compound, space group, system, functional, result
LaAsO3, R3m, on the lattice of LuAsO3, PBEsol, C11 150.4 GPa; C12 253.5 GPa; C13 112.8 GPa; C33 14.71 GPa; C44 -11.72 GPa
Sc₃Sn, No. 221, -, MACE-MPA-0 (machine-learned potential), shear modulus (VRH average) 34.12 GPa; Hill Young's modulus EH 86.49 GPa; C11 92.40 GPa; C12 46.85 GPa; C44 44.73 GPa; Poisson's ratio from the Hill-averaged bulk and shear moduli 0.268
MnFeCo₃Ni₃, No. 66, ε_biax = +2% in the (001) plane, HSE06, "near-Fermi-level density of states (DOS, window half-width ≈ 0.4 eV) 0.255 states/eV per atom; spin polarisation of the electronic states near the Fermi level -15.41 %; maximum site-projected spin moment 3.859 μ_B"
Lu2C, R-3m, -, r2SCAN, volume per atom 20.6 A^3/atom